Calculated properties

1. tantalum cobalt arsenide (Ta4CoAs) (P4/mcc, No. 124): DFT (r2SCAN) minimum over directions of the r2SCAN phonon-limited resistivity ρ at 300 K 69.10 uOhm cm, resistivity anisotropy ρ_max/ρ_min (r2SCAN) 1.54, r2SCAN electron-phonon resistivity at 77 K in the Ziman approximation 14.76 uOhm cm, phonon-limited (1/ρ)(dρ/dT) at T = 300 K from r2SCAN 0.361 % per K, electron momentum relaxation time at 300 K (Drude model) 13.35 fs, plasma energy ħω_p (r2SCAN) 2.01 eV
2. LaCuSi (P63/mmc): DFT (r2SCAN) minimum over directions of the r2SCAN phonon-limited resistivity ρ at 300 K 37.17 uOhm cm
3. calcium copper silicide (Ca2CuSi) (Amm2, No. 38): DFT (r2SCAN) minimum over directions of the r2SCAN phonon-limited resistivity ρ at 300 K 20.24 uOhm cm, resistivity anisotropy ρ_max/ρ_min (r2SCAN) 2.42, r2SCAN electron-phonon resistivity at 77 K in the Ziman approximation 4.68 uOhm cm, phonon-limited (1/ρ)(dρ/dT) at T = 300 K from r2SCAN 0.363 % per K, Drude mean free time of electrons at 300 K from the r2SCAN functional 16.2 fs, plasma energy ħω_p (r2SCAN) 3.23 eV
4. HfVB4 (P6/mmm): DFT (r2SCAN) minimum over directions of the r2SCAN phonon-limited resistivity ρ at 300 K 7.95 uOhm cm, resistivity anisotropy ρ_max/ρ_min (r2SCAN) 1.46, r2SCAN electron-phonon resistivity at 77 K in the Ziman approximation 0.56 uOhm cm, phonon-limited (1/ρ)(dρ/dT) at T = 300 K from r2SCAN 0.482 % per K, Drude mean free time of electrons at 300 K from the r2SCAN functional 16.3 fs, plasma energy ħω_p (r2SCAN) 5.82 eV
5. D03 NdMg3: DFT (r2SCAN) minimum over directions of the r2SCAN phonon-limited resistivity ρ at 300 K 19.30 uOhm cm
6. hafnium zirconium carbide (Hf2ZrC3) (P-3m1, No. 164): DFT (r2SCAN) minimum over directions of the r2SCAN phonon-limited resistivity ρ at 300 K 14.41 uOhm cm
7. hafnium zirconium nitride (Hf3ZrN2) (Pm, No. 6): DFT (r2SCAN) minimum over directions of the r2SCAN phonon-limited resistivity ρ at 300 K 18.93 uOhm cm, resistivity anisotropy ρ_max/ρ_min (r2SCAN) 2.61, r2SCAN electron-phonon resistivity at 77 K in the Ziman approximation 3.95 uOhm cm, phonon-limited (1/ρ)(dρ/dT) at T = 300 K from r2SCAN 0.406 % per K, electron momentum relaxation time at 300 K (Drude model) 10.47 fs, plasma energy ħω_p (r2SCAN) 3.88 eV
8. Sc-Ni compound Sc3Ni2 (I4/mmm, No. 139): DFT (r2SCAN) minimum over directions of the r2SCAN phonon-limited resistivity ρ at 300 K 23.53 uOhm cm, resistivity anisotropy ρ_max/ρ_min (r2SCAN) 1.16, resistivity due to phonon scattering at 77 K, calculated with Ziman's formula 4.70 uOhm cm, phonon-limited (1/ρ)(dρ/dT) at T = 300 K from r2SCAN 0.350 % per K, Drude mean free time of electrons at 300 K from the r2SCAN functional 8.9 fs, plasma energy ħω_p (r2SCAN) 4.72 eV
9. Hf2InC MAX phase (P63/mmc): DFT (r2SCAN) minimum over directions of the r2SCAN phonon-limited resistivity ρ at 300 K 9.14 uOhm cm, resistivity anisotropy ρ_max/ρ_min (r2SCAN) 4.99, r2SCAN electron-phonon resistivity at 77 K in the Ziman approximation 1.91 uOhm cm, phonon-limited (1/ρ)(dρ/dT) at T = 300 K from r2SCAN 0.385 % per K, Drude mean free time of electrons at 300 K from the r2SCAN functional 22.3 fs, plasma energy ħω_p (r2SCAN) 4.19 eV
10. zirconium niobium carbide (ZrNbC2) (R-3m, No. 166): DFT (r2SCAN) minimum over directions of the r2SCAN phonon-limited resistivity ρ at 300 K 20.34 uOhm cm, resistivity anisotropy ρ_max/ρ_min (r2SCAN) 1.19, r2SCAN electron-phonon resistivity at 77 K in the Ziman approximation 2.10 uOhm cm, phonon-limited (1/ρ)(dρ/dT) at T = 300 K from r2SCAN 0.449 % per K, Drude mean free time of electrons at 300 K from the r2SCAN functional 6.6 fs, plasma energy ħω_p (r2SCAN) 5.69 eV
11. Pd-In compound Pd2In3 (P-3m1, No. 164): DFT (r2SCAN) minimum over directions of the r2SCAN phonon-limited resistivity ρ at 300 K 7.74 uOhm cm, resistivity anisotropy ρ_max/ρ_min (r2SCAN) 1.53, r2SCAN electron-phonon resistivity at 77 K in the Ziman approximation 1.72 uOhm cm, phonon-limited (1/ρ)(dρ/dT) at T = 300 K from r2SCAN 0.347 % per K, Drude mean free time of electrons at 300 K from the r2SCAN functional 16.6 fs, plasma energy ħω_p (r2SCAN) 5.81 eV
12. Ta-W-Mo compound Ta5W5Mo2 (P4/mmm, No. 123): DFT (r2SCAN) minimum over directions of the r2SCAN phonon-limited resistivity ρ at 300 K 4.27 uOhm cm, resistivity anisotropy ρ_max/ρ_min (r2SCAN) 1.61, resistivity due to phonon scattering at 77 K, calculated with Ziman's formula 0.67 uOhm cm, phonon-limited (1/ρ)(dρ/dT) at T = 300 K from r2SCAN 0.368 % per K, Drude mean free time of electrons at 300 K from the r2SCAN functional 21.8 fs, plasma energy ħω_p (r2SCAN) 6.79 eV
13. barium palladium tin arsenide (BaPd2SnAs) (P21/m, No. 11): DFT (r2SCAN) minimum over directions of the r2SCAN phonon-limited resistivity ρ at 300 K 31.53 uOhm cm, resistivity anisotropy ρ_max/ρ_min (r2SCAN) 1.70, r2SCAN electron-phonon resistivity at 77 K in the Ziman approximation 7.71 uOhm cm, temperature coefficient of resistivity (TCR) due to electron-phonon scattering at 300 K 0.344 % per K, Drude mean free time of electrons at 300 K from the r2SCAN functional 6.6 fs, plasma energy ħω_p (r2SCAN) 4.50 eV
14. La-Os compound La3Os (Pnma, No. 62): DFT (r2SCAN) minimum over directions of the r2SCAN phonon-limited resistivity ρ at 300 K 491.05 uOhm cm, resistivity anisotropy ρ_max/ρ_min (r2SCAN) 1.25, r2SCAN electron-phonon resistivity at 77 K in the Ziman approximation 131.4 uOhm cm, phonon-limited (1/ρ)(dρ/dT) at T = 300 K from r2SCAN 0.337 % per K, Drude mean free time of electrons at 300 K from the r2SCAN functional 3.4 fs, plasma energy ħω_p (r2SCAN) 1.60 eV
15. strontium copper arsenide (SrCu3As2) (C2/m, No. 12): DFT (r2SCAN) minimum over directions of the r2SCAN phonon-limited resistivity ρ at 300 K 25.38 uOhm cm
16. Nb-Tc-Al compound NbTcAl (P4/nmm, No. 129): DFT (r2SCAN) minimum over directions of the r2SCAN phonon-limited resistivity ρ at 300 K 11.40 uOhm cm, resistivity anisotropy ρ_max/ρ_min (r2SCAN) 12.02, r2SCAN electron-phonon resistivity at 77 K in the Ziman approximation 1.90 uOhm cm, phonon-limited (1/ρ)(dρ/dT) at T = 300 K from r2SCAN 0.382 % per K, Drude mean free time of electrons at 300 K from the r2SCAN functional 22.9 fs, plasma energy ħω_p (r2SCAN) 3.60 eV